AgSn2InTe4 (P2/m) (+1.5% biaxial strain in the (100) plane) was studied in PET-OMAD-S (machine-learned potential), where its atomic volume equals 29 Å³/atom.